First-principles data

HfCl4 adsorbed on a full inhibitor layer of aniline (bound by aniline → C6H6N* + H*; 1.7 per nm²), less one molecule per cell, on bare amorphous HfO2 (1.19 nm² cell) was studied in HSE06-D3(BJ)//r2SCAN+rVV10 (remark: not checked against measurements; one patch of a glass that a learned potential made; the reference layer relaxed to a lower form), where its ΔE<sub>ads</sub> for the molecularly adsorbed state (negative = stable) equals -3.30 eV. Within RPBE//r2SCAN+rVV10, bis(acetylacetonato)dioxomolybdenum adsorbed on pristine (100) surface of TiN (in-plane cell area 1.78 nm²) (remark: not checked against measurements; crowded by its periodic images; the adsorbed molecule has a nearly broken bond) is found to have a ΔE<sub>ads</sub> for the molecularly adsorbed state (negative = stable) of -1.91 eV. Dichlorobis(cyclopentadienyl)hafnium adsorbed on a full inhibitor layer of butanethiol (bound by BuSH → C4H9S* + ½ H2; 6.1 per nm²), less one molecule per cell, on bare W(110) (1.48 nm² cell) was studied in rev-vdW-DF2//r2SCAN+rVV10 (remark: not checked against measurements; the reference layer relaxed to a lower form), where its ΔE<sub>ads</sub> for the molecularly adsorbed state (negative = stable) equals -0.56 eV. Within optB88-vdW//r2SCAN+rVV10, RuO4 adsorbed on a full inhibitor layer of octylphosphonic acid (bound by OctPO3H2 → PC8H18O3* + ½ H2; 5.7 per nm²), less one molecule per cell, on bare Ru(0001) (1.57 nm² cell) (remark: not checked against measurements; the adsorbed precursor is ionized, so this holds only at about one per cell; the reference layer relaxed to a lower form) is found to have a ΔE<sub>ads</sub> for the molecularly adsorbed state (negative = stable) of -1.36 eV. H2 adsorbed on amorphous SiO2 with 4.1 OH per nm², carrying the product of O-H* + CoCp(CO)2 → O-Co(CO)2* + CpH (1.45 nm² cell) was studied in r2SCAN+rVV10 (remark: not checked against measurements; one patch of a glass that a learned potential made; the precursor's own reaction is doubtful; the slab has a lower form), where its ΔE<sub>ads</sub> for the molecularly adsorbed state (negative = stable) equals -0.04 eV.